DFT results

With r2SCAN+rVV10, we obtain for trigonal BaMgBiH [P3m1] a gap slope with pressure of -26.7 meV/GPa, a computed gap slope with log volume of 0.86 eV, a computed least direct gap slope with log volume of -1.95 eV and a hydrostatic bulk modulus of 32.0 GPa.
With DFT-r2SCAN, we obtain for trigonal AgZnRuF₆ [P-31c] a gap slope with pressure of -23.3 meV/GPa, a computed gap slope with log volume of 1.15 eV, a computed least direct gap slope with log volume of 1.15 eV, a log moment slope with log volume of 0.09 and a hydrostatic bulk modulus of 49.4 GPa.
With DFT-r2SCAN, we obtain for Ba2RhTaO6 [Fm-3m] a gap slope with pressure of 23.1 meV/GPa, a computed gap slope with log volume of -4.13 eV, a computed least direct gap slope with log volume of -4.15 eV and a hydrostatic bulk modulus of 178 GPa.
Calculations on rhombohedral RbSmTe₂ [R-3m] with r2SCAN+rVV10 (remark: 4f levels left out) yield a gap slope with pressure of -81.4 meV/GPa, a computed gap slope with log volume of 2.51 eV, a computed least direct gap slope with log volume of 2.28 eV and a hydrostatic bulk modulus of 30.9 GPa.
Calculations on trigonal K₂Pb₂Ge₂O₇ [P-3] with DFT-r2SCAN yield a gap slope with pressure of -53.3 meV/GPa, a computed gap slope with log volume of 2.21 eV, a computed least direct gap slope with log volume of 0.80 eV and a hydrostatic bulk modulus of 41.4 GPa.
Calculations on monoclinic C₆H₅N₃ [P2₁/m] with r2SCAN+rVV10 yield a gap slope with pressure of -1.3 meV/GPa, a computed gap slope with log volume of 0.02 eV, a computed least direct gap slope with log volume of 0.43 eV and a hydrostatic bulk modulus of 12.9 GPa.
Calculations on hexagonal Ca₂Co₃O₈ [P6₃mc] with r2SCAN+U yield a gap slope with pressure of -6.6 meV/GPa, a computed gap slope with log volume of 0.92 eV, a computed least direct gap slope with log volume of 0.87 eV, a log moment slope with log volume of 1.01 and a hydrostatic bulk modulus of 138 GPa.
With DFT-r2SCAN, we obtain for AgGaGeS4 [P1] a gap slope with pressure of 37.2 meV/GPa, a computed gap slope with log volume of -1.25 eV, a computed least direct gap slope with log volume of -1.43 eV and a hydrostatic bulk modulus of 33.6 GPa.
Calculations on monoclinic CuP₄Se₃Cl [P2₁/c] with r2SCAN+rVV10 yield a gap slope with pressure of -30.8 meV/GPa, a computed gap slope with log volume of 0.50 eV, a computed least direct gap slope with log volume of 0.51 eV and a hydrostatic bulk modulus of 16.3 GPa.
Calculations on BeGeAsP [I212121] with DFT-r2SCAN yield a gap slope with pressure of -19.9 meV/GPa, a computed gap slope with log volume of 1.67 eV, a computed least direct gap slope with log volume of 2.00 eV and a hydrostatic bulk modulus of 83.8 GPa.
Calculations on C18H20Cl6N2Si2 [P-1] with r2SCAN+rVV10 yield a gap slope with pressure of -162 meV/GPa, a computed gap slope with log volume of 1.53 eV, a computed least direct gap slope with log volume of 1.40 eV and a hydrostatic bulk modulus of 9.4 GPa.
With r2SCAN+rVV10, we obtain for Sb(TeO3)Cl [Pnma] a gap slope with pressure of 20.1 meV/GPa, a computed gap slope with log volume of -0.69 eV, a computed least direct gap slope with log volume of 0.54 eV and a hydrostatic bulk modulus of 34.3 GPa.
Calculations on orthorhombic CsP₇ [Pbcm] with r2SCAN+rVV10 yield a gap slope with pressure of -110 meV/GPa, a computed gap slope with log volume of 1.88 eV, a computed least direct gap slope with log volume of 1.78 eV and a hydrostatic bulk modulus of 17.1 GPa.
Calculations on rhombohedral CaIn₂HfO₆ [R3] with DFT-r2SCAN yield a gap slope with pressure of 41.8 meV/GPa, a computed gap slope with log volume of -6.54 eV, a computed least direct gap slope with log volume of -6.38 eV and a hydrostatic bulk modulus of 157 GPa.
With r2SCAN+U, we obtain for monoclinic Sr₂FeSbO₆ [P2₁/c] a gap slope with pressure of 9.0 meV/GPa, a computed gap slope with log volume of -1.50 eV, a computed least direct gap slope with log volume of -1.41 eV, a log moment slope with log volume of 0.01 and a hydrostatic bulk modulus of 165 GPa.
With r2SCAN+U+rVV10, we obtain for orthorhombic C₄H₆FeO₆ [P2₁2₁2₁] a gap slope with pressure of -32.4 meV/GPa, a computed gap slope with log volume of 1.15 eV, a computed least direct gap slope with log volume of 1.09 eV, a log moment slope with log volume of 0.00 and a hydrostatic bulk modulus of 35.4 GPa.
With r2SCAN+U, we obtain for rhombohedral CaNiPd₃O₈ [R-3m] a gap slope with pressure of -14.0 meV/GPa, a computed gap slope with log volume of 1.07 eV, a computed least direct gap slope with log volume of 1.08 eV, a log moment slope with log volume of -0.06 and a hydrostatic bulk modulus of 76.3 GPa.
Calculations on Sr2IrO5 [Pnma] with DFT-r2SCAN yield a gap slope with pressure of -9.4 meV/GPa, a computed gap slope with log volume of 0.92 eV, a computed least direct gap slope with log volume of 1.28 eV, a log moment slope with log volume of 0.10 and a hydrostatic bulk modulus of 98.3 GPa.
Calculations on triclinic C₈H₂₀Br₂CoO₆ [P-1] with r2SCAN+rVV10 yield a gap slope with pressure of -23.1 meV/GPa, a computed gap slope with log volume of 0.30 eV, a computed least direct gap slope with log volume of 0.29 eV, a log moment slope with log volume of -0.01 and a hydrostatic bulk modulus of 13.1 GPa.
Calculations on SiP2S6 [R3] with r2SCAN+rVV10 yield a gap slope with pressure of 44.2 meV/GPa, a computed gap slope with log volume of -1.10 eV, a computed least direct gap slope with log volume of 0.40 eV and a hydrostatic bulk modulus of 24.9 GPa.
Calculations on AgBiSF2 [Cmcm] with DFT-r2SCAN yield a gap slope with pressure of 16.3 meV/GPa, a computed gap slope with log volume of -0.62 eV, a computed least direct gap slope with log volume of -0.89 eV and a hydrostatic bulk modulus of 38.1 GPa.
With r2SCAN+rVV10, we obtain for C18H36La2O18S6 [P-1] a gap slope with pressure of -3.0 meV/GPa, a computed gap slope with log volume of 0.07 eV, a computed least direct gap slope with log volume of 0.05 eV and a hydrostatic bulk modulus of 22.8 GPa.
With r2SCAN+rVV10, we obtain for monoclinic Ba₃SrCa₂S₆ [C2/m] a gap slope with pressure of -39.5 meV/GPa, a computed gap slope with log volume of 2.06 eV, a computed least direct gap slope with log volume of 2.15 eV and a hydrostatic bulk modulus of 52.1 GPa.
With r2SCAN+U, we obtain for triclinic CaY₂VO₆ [P1] a gap slope with pressure of -10.1 meV/GPa, a computed gap slope with log volume of 1.30 eV, a computed least direct gap slope with log volume of 1.18 eV, a log moment slope with log volume of 0.34 and a hydrostatic bulk modulus of 129 GPa.